Simulation summary

hydrogen interstitial (H_i) in a-In-Ga-Zn-O with In:Ga:Zn = 2:1:1, 171-atom sample no. 4 by r2SCAN + transition-state theory (remark: a learned potential made the glass; not checked against measurements) => ratio of the proton's diffusivity to the deuteron's (at 100 °C) 2.0, ratio of the proton's diffusivity to the deuteron's (at 200 °C) 1.8, ratio of the proton's diffusivity to the deuteron's (at 300 °C) 1.7, ratio of the proton's diffusivity to the deuteron's (at 400 °C) 1.6
interstitial H in non-crystalline In-Ga oxide of metal ratio In:Ga = 1:5, 180-atom sample no. 2 by r2SCAN + transition-state theory (remark: a learned potential made the glass; not checked against measurements) => ratio of the proton's diffusivity to the deuteron's (at 100 °C) 1.0, ratio of the proton's diffusivity to the deuteron's (at 200 °C) 1.0
hydrogen interstitial (H_i) in a-In-Si-Zn-O with In:Si:Zn = 3:1:2, 145-atom sample no. 3 by r2SCAN + transition-state theory (remark: a learned potential made the glass; not checked against measurements) => ratio of the proton's diffusivity to the deuteron's (at 100 °C) 1.4, ratio of the proton's diffusivity to the deuteron's (at 200 °C) 1.3, ratio of the proton's diffusivity to the deuteron's (at 300 °C) 1.3, ratio of the proton's diffusivity to the deuteron's (at 400 °C) 1.3
interstitial H in non-crystalline In-Ga oxide of metal ratio In:Ga = 2:1, 180-atom sample no. 1 by r2SCAN + transition-state theory (remark: a learned potential made the glass; not checked against measurements) => ratio of the proton's diffusivity to the deuteron's (at 100 °C) 3.7
H interstitial in amorphous SnO₂, 156-atom sample no. 6 by r2SCAN + transition-state theory (remark: a learned potential made the glass; not checked against measurements) => ratio of the proton's diffusivity to the deuteron's (at 100 °C) 1.3, ratio of the proton's diffusivity to the deuteron's (at 200 °C) 1.3, ratio of the proton's diffusivity to the deuteron's (at 300 °C) 1.3, ratio of the proton's diffusivity to the deuteron's (at 400 °C) 1.4
hydrogen interstitial (H_i) in a-In-Sn-Zn-O with In:Sn:Zn = 4:1:1, 150-atom sample no. 1 by r2SCAN + transition-state theory (remark: a learned potential made the glass; not checked against measurements) => ratio of the proton's diffusivity to the deuteron's (at 100 °C) 3.0, ratio of the proton's diffusivity to the deuteron's (at 200 °C) 2.1, ratio of the proton's diffusivity to the deuteron's (at 300 °C) 1.7, ratio of the proton's diffusivity to the deuteron's (at 400 °C) 1.5